Computed values

Compound	Symmetry	System	Method	Remark	Result
(110) orthorhombic PtNi₃ surface	Pmmm	terminated by PtNi3 over PtNi3	r2SCAN meta-GGA	-	work function 4.97 eV
Ga2O3	-	Mn migration by the interstitial mechanism, β-phase, charge +2, unpaired electrons: 5	RPA+ on r2SCAN's orbitals	this method missed its lab check	migration barrier (along [0 1 0]) 0.63 eV
tilasite (CaMgAsO₄F)	-	-	r2SCAN with HSE06 band edges	only lower bounds	p type limit above valence band 1.68 eV; n type limit below conduction band 1.22 eV
hexagonal Ru₃Mo	P6̄m2	neutral V_Mo, Mo-rich	r2SCAN meta-GGA	-	formation energy 2.05 eV
(101̄0) hexagonal SnMgNa₂ surface	P6₃/mmc	terminated by a half layer of Mg over Na₂Sn, from the bulk band edges	r2SCAN meta-GGA	-	electron affinity 2.60 eV
β-Si₃N₄	-	interstitial sodium diffusion, q=+1	CCSD(T) embedded in RPA+	In this method r2SCAN's two structures are level within 0.03 eV, so they probably aren't its own minimum and saddle, and its own barrier may be higher; this method missed its lab check	migration barrier (along [0 0 1]) 0.01 eV
Y2SiO5	P21/c	Cl on O's site, site 4e at 0.11 0.12 0.94, in the growth that favours it most	r2SCAN with HSE06 band edges	further charges may be stable	formation energy with Fermi level at valence band top (charge +1) -1.93 eV; formation energy with Fermi level at valence band top (charge 0) 3.60 eV; formation energy with Fermi level at valence band top (charge -1) 9.48 eV
triclinic Zr₃Lu₄O₁₂	P1	Zrᵢ, in the growth that favours it most	r2SCAN with HSE06 band edges	-	formation energy with Fermi level in mid gap 0.31 eV